First-principles data

crystal; symmetry; case; method; remark; substitutional energy [eV]
Sc6CuTe2; P-62m; I substituting for Te, 1 in 6; r2SCAN+SOC; -; 1.3
CaCu2O3; Pmmn, orthorhombic; In incorporated on the Ca sublattice, site fraction 1/8; r²SCAN; -; 3.2
SrMg2I6; -; Br incorporated on the I sublattice (next to 2 Mg and 1 Sr) in a sheet, site fraction 1/18; PBEsol; -; -0.5
Ti3TaRu2; P4/mmm, tetragonal; Nb incorporated on the Ta sublattice, site fraction 1/4; OFR2; doubtful: it includes the strain energy of another functional's geometry; 0.0
Sr2Ca2SbBiO; I4mm; P substituting for Bi, 1 in 5; BEEF-vdW; doubtful: it includes the strain energy of another functional's geometry; -0.4
Cd2Hg2SeTe3; Pmm2, orthorhombic; Bi incorporated on the Te sublattice (site 1 of 2), site fraction 1/12; HSE06; doubtful: it includes the strain energy of another functional's geometry; 2.0
IrCu2; P-3m1, trigonal; Ag incorporated on the Cu sublattice, site fraction 1/18; OFR2; doubtful: it includes the strain energy of another functional's geometry; 0.5
Ti3SiO; Cmcm, orthorhombic; As incorporated on the Si sublattice, site fraction 1/6; PBEsol; -; -0.2
MgV2O4; I4_1/amd, tetragonal; Ta incorporated on the Mg sublattice, site fraction 1/4; PBEsol; "not the ground state; doubtful: the cells may differ in a second way, such as a distortion that only some of them made, so their differences needn't come from the stated change"; 3.6
Mg2SiO4; P-3m1, trigonal; Nb incorporated on the Si sublattice, site fraction 1/6; AM05; doubtful: it includes the strain energy of another functional's geometry; 3.6
Ga7Te10; R32, rhombohedral; Au incorporated on the Te sublattice (site 2 of 5), site fraction 1/20; r2SCAN+SOC; doubtful: it includes the strain energy of another functional's geometry; 1.5
Pt3NiAl4; P4/mmm; Cu substituting for Pt (14-fold site), 1 in 12; r²SCAN; -; 1.0
L12 MnNi3; -; Be incorporated on the Ni sublattice, site fraction 1/24; PBEsol; -; -0.4
Nb2W2Ge3Si5; Pmm2, orthorhombic; Bi incorporated on the Ge sublattice (site 2 of 3), site fraction 1/6; PBEsol; -; 2.4
InGaAl2P4; I-42m; Sn substituting for Al, 1 in 16; LDA; doubtful: it includes the strain energy of another functional's geometry; 2.0
Ga4Al4NP7; P1, triclinic; Cd incorporated on the Ga sublattice (site 1 of 4), site fraction 1/8; HSE06; doubtful: it includes the strain energy of another functional's geometry; 2.1